Simulation summary

According to PBE+D3(BJ), rock-salt BaO (Fm-3m) has an average electron effective mass of 0.48 m₀. In the lab, BaO (phase not stated) shows an electron mass of 0.86 m_e (500 to 700 K, polaron, Hall mobility).
According to MACE-MPA-0 (machine-learned potential), a BSbO4(110) slab (#141) (4.4 Å film) has a surface energy per unit area of 0.92 J/m².
According to HSE06@PBE, a wurtzite InP(10-10) slab (14.5 Å film) has an ionization potential (IP) of 5.53 eV. As measured, InP (phase not stated) has an ionisation energy of 5.69 eV (photothreshold).
At the PBEsol+D3(BJ) level, a (101) slab of Bi2O2Te (about 8 Å thick (on the ordered crystal's own axes), with La for the outermost Bi) shows an electron affinity χ of 1.20 eV.
According to DFT (PBE), a LiPd(11-20) slab (#187) (6.9 Å film) has a work function φ of 3.38 eV.
At the DFT (PBE) level, a vacancy-ordered double perovskite Cs2SnBr6(111) slab (18.7 Å film) shows an electron affinity χ of 4.64 eV.
According to DFT (PBEsol), a neutral single vacancy in bct Sn (#139) (32-atom cell) (remark: doubtful: the k-mesh, or the interpolation on it, may be too coarse) has a density of states N(E) averaged over approximately EF ± 0.4 eV of 0.613 states/eV per atom.
According to hybrid DFT (HSE06), a brookite TiO2(010) slab (4.6 Å film) has an ionization potential (IP) of 9.19 eV. When TiO2 (phase not stated) is measured, the ionisation energy is 7.3 eV.
At the DFT (LDA) level, an ordered Mg0.5Cd0.5S0.5Te0.5(11-20) slab (#160) (6.5 Å film) shows a calculated band gap Eg of 1.99 eV.
According to PET-OMat-S (machine-learned potential), the (110) surface of CoNi (P4/mmm) (6.9 Å film) has a surface energy per unit area of 2.52 J/m².
According to BLYP, the (010) surface of Bi3SbS2Te4 (Cm) (6.3 Å film) has a calculated minimum direct energy gap of 0.594 eV.
According to r2SCAN+SOC, an ordered Ti0.5Zr0.5N(110) slab (#123) (11.0 Å film) (remark: doubtful: it includes the strain energy of another functional's geometry) has a surface energy per unit area of 1.45 J/m².
At the DFT (PBE) level, a (001) film of Nb (about 10 Å thick, with Ti for the outermost Nb) shows a work function φ of 3.34 eV.
According to DFT (LDA), AgHF2 (R-3m) (remark: doubtful: it includes the strain energy of another functional's geometry) has a heat of formation of -1.39 eV/atom.
According to DFT (LDA), Co9Cu (#38) has a magnetic moment of 1.40 μB per atom.
At the vdW-DF-cx level, the (110) surface of rock-salt YBi (Fm-3m) (11.0 Å film) shows a work function φ of 3.64 eV.
At the PBE+D2 level, the (11-20) surface of wurtzite AlSb (P63mc) (10.9 Å film) shows an electron affinity χ of 3.86 eV. When AlSb (cubic, F-43m) is measured, the electron affinity is 3.6 eV.
According to AM05, Pd2Si (P-62m) has a density of states N(E) averaged over approximately EF ± 0.4 eV of 0.204 states/eV per atom.
At the DFT (PBEsol) level, As substituting for Ge in hexagonal-diamond Ge (P63/mmc) (1 in 36) shows a substitution energy E_sub of 0.45 eV.
According to DFT (PBEsol), a CaHgF2I2(11-20) slab (#166) (5.9 Å film) has a ⟨dNN⟩ of 2.404 Å, a geometric slab thickness excluding atomic radii of 5.336 Å and a shortest interatomic distance of 2.150 Å.
At the DFT (r2SCAN) level, the (001) surface of Ca2VN3 (C2/c) (5.7 Å film) shows an ionization potential (IP) of 4.38 eV.
According to PET-OMAD-S (machine-learned potential), In6P4AsSb (#8) has a heat of formation of -0.15 eV/atom.
At the DFT (r2SCAN) level, the (11-20) surface of In4AlP2As3 (R3m) (4.2 Å film) (remark: doubtful: it includes the strain energy of another functional's geometry) shows a surface energy per unit area of 0.50 J/m².
According to optB88-vdW, a Ta2NbC3(100) slab (#12) (13.3 Å film) has a density of states N(E) averaged over approximately EF ± 0.2 eV of 0.259 states/eV per atom.
According to DFT (PBE), a neutral In interstitial in In5P4Sb (Cm) (30-atom cell, from the pure elements) has a defect formation energy of 2.18 eV.
At the PBE+D3(BJ) level, a freestanding sheet of WMo2S6 (#8) (1 layer) shows a calculated minimum direct energy gap of 1.709 eV.
At the DFT (LDA) level, a MoPt2-type VNi2(010) slab (8.8 Å film) shows a density of states N(E) averaged over approximately EF ± 0.2 eV of 1.235 states/eV per atom.
At the DFT (PBEsol) level, Mg2CdZn3O6 (#8) shows a cell length a of 11.97 Å, a unit-cell parameter b of 3.308 Å, a lattice constant c of 7.828 Å and an angle β between the conventional lattice vectors a and c of 104.4 °.
According to DFT (PBEsol), silicon at the germanium position in Ni2Ge (#194) (1 in 12) has a density of states N(E) averaged over approximately EF ± 0.4 eV of 0.555 states/eV per atom.
According to MACE-MPA-0 (machine-learned potential), Nb5SiC6 (P31m) has an isotropic shear modulus μ (Hill approximation) of 65.55 GPa, a Young's modulus (Voigt–Reuss–Hill average) of 179.4 GPa and a Γ-point frequency of the computational cell's topmost phonon branch of 537.9 cm⁻¹.
According to DFT (PBEsol), a neutral vacant tungsten site in WO3 (#65) (under +0.75% of biaxial strain in the (110) plane, 32-atom cell) (remark: doubtful: the moment doesn't fit the electron count, so bands are partly filled on this k-mesh) has a total spin magnetic moment of the cell of 5.779 Bohr magnetons and a maximum spin magnetic moment on a single atom of 0.958 Bohr magnetons.
At the DFT (PBEsol) level, a neutral vacant fluorine site (site 1 of 5) in YLu2F9 (#164) (36-atom cell) shows a maximum spin magnetic moment on a single atom of 0.157 Bohr magnetons.